First-principles data

Crystal & Symmetry & Functional & Bulk elastic modulus [GPa] \\
\hline
SrCsBr₃ & No. 62 & r2SCAN+rVV10 & 19 \\
U₂PbO₄F₄ & No. 12 & r2SCAN+rVV10 & 86 \\
Y3V2N6 & I4/mmm & PBE & 178 \\
PdMoO4 & C2/c & r2SCAN & 61 \\